| Formula | Space group | System | Method | ΔE_f [eV per atom] | measured |
|---|---|---|---|---|---|
| LiLa(CO3)2 | C2/c | - | r2SCAN+rVV10 | -2.38 | - |
| Cu2K2CsCl7 | Ccce | - | r2SCAN+rVV10 | -1.59 | - |
| Na3BS3 | C2/c | - | PBE | -0.96 | - |
| WCs2O4 | P-3m1 | - | r2SCAN | -2.36 | - |
| BiEu3N | Pm-3m | - | r2SCAN+rVV10 | -1.21 | - |
| Sr(OH)2·2H2O | Cm | - | r2SCAN | -1.44 | - |
| Mg2WMoO8 | C2 | no spin | r2SCAN | -2.52 | - |
| Al2BiSbO6 | P6_3 | - | r2SCAN+rVV10 | -2.37 | - |
| weberite-type CoNiNa2F7 | - | - | r2SCAN+U | -2.53 | - |
| HfTlCsO3 | C2/m | - | r2SCAN | -2.44 | - |
| RuPb2I6 | P2_1/c | - | r2SCAN+rVV10 | -0.48 | - |
| CrCsCl4 | C2/c | - | PBE | -1.48 | - |
| Fe4Cu2Rb4O9 | C2 | - | r2SCAN | -1.54 | - |
| MoCs2Cl6 | Fm-3m | - | r2SCAN+U+rVV10 | -1.75 | formation enthalpy -1512 kJ/mol (single crystal, 298 K) |
| RbCsO | Pnma | - | r2SCAN+rVV10 | -1.14 | - |
| Zr2CaBaO6 | R32 | - | r2SCAN | -3.54 | - |
| Bi2O2S | Pnnm | - | r2SCAN+D4 | -1.10 | - |
| Cr2AsO6 | C2/m | - | r2SCAN | -1.93 | - |
| La2SeS2 | Pnma | - | r2SCAN | -2.47 | - |
| Ag6SrO8 | C2/m | - | r2SCAN | -0.51 | - |
| GaPt2La | Cmcm | - | PBE | -0.96 | - |
| CaW2O7 | P312 | - | HSE06 | -2.39 | - |
| Mn5K2Cl12 | P2/m | - | r2SCAN+U+rVV10 | -1.72 | - |
| TaRuK2O6 | P4/mmm | - | r2SCAN | -2.15 | - |
| Co3Mn3B2C | P-6 | - | r2SCAN | -0.23 | - |
| RhPtCa2O6 | C2/m | - | r2SCAN | -1.86 | - |
| FeBaTeO6 | P312 | - | r2SCAN+U | -1.82 | - |
| VScGdB6 | Pmma | - | PBE | -0.72 | - |
| Sr2CuWO6 | I4/m | - | r2SCAN+rVV10 | -2.56 | - |
| Fe3Mn4Ta | P-3m1 | - | r2SCAN | 0.06 | - |
| TlFeAs | Pmm2 | - | r2SCAN+rVV10 | -0.03 | - |
| Al2BeNi4Si3 | P3m1 | - | PBEsol | -0.54 | - |